First-principles data

We ran r2SCAN meta-GGA on U4Ir4TlIn (P4/m) (remark: doubtful) and found that its energy relative to the composition-weighted average of U2Ir2In and U2Ir2Tl in their P4/mbm forms is -1.033 meV atom⁻¹.